{"formula": "chromium iron telluride CrFeTe2", "sg": "P3m1, No. 156", "case": "In_Fe (site 3 of 3), dopant: In, 16.7%", "xc": "GGA-PBE", "average of the 8 shortest interatomic distances from the doping site [angstrom]": 3.510, "ΔV_atom/V_atom [%]": 6.411}
{"formula": "manganese iron selenide MnFe5Se6", "sg": "P-3m1, No. 164", "case": "In_Fe (site 2 of 3), dopant: In, 20%", "xc": "LDA", "average of the 8 shortest interatomic distances from the doping site [angstrom]": 3.250, "ΔV_atom/V_atom [%]": 15.91}
{"formula": "Pb3ZrTi2O9", "sg": "Pmm2", "case": "Cu substituting for Pb (site 2 of 2), 1 in 6", "xc": "GGA-PBEsol", "remark": "doubtful: the result may have an error that comes from the set-up or the analysis", "average of the 8 shortest interatomic distances from the doping site [angstrom]": 2.410}
{"formula": "α-Pb3V2O8", "case": "Al_Pb (8-fold site), substituted fraction x = 1/6", "xc": "GGA-PBEsol", "average of the 8 shortest interatomic distances from the doping site [angstrom]": 2.471, "ΔV_atom/V_atom [%]": 0.546}
{"formula": "Ti-Fe compound Ti3Fe5", "sg": "Im-3m, No. 229", "case": "Co_Ti, dopant: Co, 16.7%", "xc": "GGA-PBEsol", "average of the 8 shortest interatomic distances from the doping site [angstrom]": 2.464, "ΔV_atom/V_atom [%]": -0.414}